DFT results

According to HSE, an H interstitial near the HfO₂/GaAs(110) interface (1.7 Å into the amorphous HfO2 from interface 2, the lower (110) face of GaAs against HfO2, bonded to 1 O at charge +1, bonded to 1 Ga + 1 Hf at charge -1) (remark: one site in one model; the H stays a proton, with its electrons on the stack's own atoms; this method missed its lab check) has an isotropic 69Ga hyperfine parameter at the most spin-polarized atom in charge state 0 of 1779.9 MHz.